When Ac3O4I (P4/mmm) (at 600 K) is calculated with r2SCAN, the wavenumber below which vibrational modes carry 50% of the heat current is 59 cm⁻¹ and the wavenumber below which vibrational modes carry 90% of the heat current is 315 cm⁻¹.

When orthorhombic Cu3AsS4 (Pmn21, no. 31) (at 300 kelvin) is calculated with r2SCAN, the wavenumber below which vibrational modes carry 50% of the heat current is 40 cm⁻¹ and the wavenumber below which vibrational modes carry 90% of the heat current is 70 cm⁻¹.

We ran r2SCAN on hexagonal Tb2OSeF2 (P63/m, no. 176) (at 300 kelvin) and found that its wavenumber below which vibrational modes carry 50% of the heat current is 49 cm⁻¹ and its wavenumber below which vibrational modes carry 90% of the heat current is 137 cm⁻¹.

We ran r²SCAN+rVV10 on MnPtSe4 (C2/m) (at 300 K) and found that its wavenumber below which vibrational modes carry 50% of the heat current is 56 cm⁻¹ and its wavenumber below which vibrational modes carry 90% of the heat current is 107 cm⁻¹.

When Ga3O3(AsO4) (R3m) (at 300 K) is calculated with r2SCAN, the wavenumber below which vibrational modes carry 50% of the heat current is 68 cm⁻¹ and the wavenumber below which vibrational modes carry 90% of the heat current is 180 cm⁻¹.

We ran r2SCAN on Zr2Te (Pnma) (at 300 K) and found that its wavenumber below which vibrational modes carry 50% of the heat current is 49 cm⁻¹ and its wavenumber below which vibrational modes carry 90% of the heat current is 118 cm⁻¹.

When zincblende boron nitride (at 300 kelvin) is calculated with r2SCAN, the wavenumber below which vibrational modes carry 50% of the heat current is 355 cm⁻¹ and the wavenumber below which vibrational modes carry 90% of the heat current is 680 cm⁻¹.

When orthorhombic GaLaOS2 (Pca21, no. 29) (at 600 kelvin) is calculated with r2SCAN, the wavenumber below which vibrational modes carry 50% of the heat current is 50 cm⁻¹ and the wavenumber below which vibrational modes carry 90% of the heat current is 166 cm⁻¹.

We ran r2SCAN on rhombohedral iridium sesquisulfide (R-3c, no. 167) (at 600 kelvin) and found that its wavenumber below which vibrational modes carry 50% of the heat current is 83 cm⁻¹ and its wavenumber below which vibrational modes carry 90% of the heat current is 142 cm⁻¹.

We ran r2SCAN on hexagonal niobium monosulfide (P-6m2, no. 187) (at 600 kelvin) and found that its wavenumber below which vibrational modes carry 50% of the heat current is 109 cm⁻¹ and its wavenumber below which vibrational modes carry 90% of the heat current is 183 cm⁻¹.

We ran r2SCAN on orthorhombic sodium plumbite (Pbcn, no. 60) (at 300 kelvin) and found that its wavenumber below which vibrational modes carry 50% of the heat current is 30 cm⁻¹ and its wavenumber below which vibrational modes carry 90% of the heat current is 209 cm⁻¹.

We ran r2SCAN on L10 PtV (at 600 kelvin) and found that its wavenumber below which vibrational modes carry 50% of the heat current is 103 cm⁻¹ and its wavenumber below which vibrational modes carry 90% of the heat current is 188 cm⁻¹.

When L12 Ni3Ge (at 600 kelvin) is calculated with r2SCAN, the wavenumber below which vibrational modes carry 50% of the heat current is 129 cm⁻¹ and the wavenumber below which vibrational modes carry 90% of the heat current is 218 cm⁻¹.

We ran r2SCAN on IrSiSe (P21/c) (at 300 K) and found that its wavenumber below which vibrational modes carry 50% of the heat current is 66 cm⁻¹ and its wavenumber below which vibrational modes carry 90% of the heat current is 120 cm⁻¹.

When tetragonal AlGaMgSe4 (I-4, no. 82) (at 600 kelvin) is calculated with r²SCAN+rVV10, the wavenumber below which vibrational modes carry 50% of the heat current is 40 cm⁻¹ and the wavenumber below which vibrational modes carry 90% of the heat current is 94 cm⁻¹.

When CrB-type yttrium monosilicide (Cmcm, no. 63) (at 600 kelvin) is calculated with r2SCAN, the wavenumber below which vibrational modes carry 50% of the heat current is 88 cm⁻¹ and the wavenumber below which vibrational modes carry 90% of the heat current is 133 cm⁻¹.